At the rev-vdW-DF2 level, solid Ir2(cod)2(OEt)2 (2 formula units per primitive cell of the P2/c molecular crystal) shows a mean Ir-O bond length of 2.088 Å, a mean Ir-C bond length of 2.102 Å, a mean bridged Ir-Ir distance of 2.852 Å, a shortest intermolecular H-H contact of 2.20 Å, a shortest intermolecular C-C contact of 3.38 Å and a shortest intermolecular C-H contact of 2.91 Å.